First-principles data

Compound & Symmetry & Theory & Remark & Result \\
\hline
BaSr3Sn2O8 & Amm2 & rigid-ion Morse (force field) & - & shear modulus (Hill average) 54.15 GPa; Young's modulus (Hill average) 139.1 GPa; highest zone-centre vibration of the computed cell 853.1 cm⁻¹; Poisson's ratio (Hill average) 0.284; longitudinal speed of sound in a polycrystal 5.514 km/s; transverse speed of sound in a polycrystal 3.028 km/s \\
Fe2Au4Pd3 & C2/m & PET-OMat-S (machine-learned potential) & - & shear modulus (Hill average) 37.97 GPa; Young's modulus (Hill average) 104.9 GPa; highest zone-centre vibration of the computed cell 183.3 cm⁻¹; Poisson's ratio (Hill average) 0.382; longitudinal speed of sound in a polycrystal 3.745 km/s; transverse speed of sound in a polycrystal 1.636 km/s \\
BaIr4Ge6 & I-42m & SevenNet-0 (machine-learned potential) & doubtful: the cell is unstable against strain in DFT & shear modulus (Hill average) 22.85 GPa; Young's modulus (Hill average) 64.58 GPa; elastic constant C11 154.3 GPa; elastic constant C12 97.25 GPa; elastic constant C13 109.5 GPa; elastic constant C33 184.7 GPa \\
HoOH & F-43m & r2SCAN & - & shear modulus (Hill average) 79.14 GPa; Young's modulus (Hill average) 198.9 GPa; elastic constant C11 250.8 GPa; elastic constant C12 79.12 GPa \\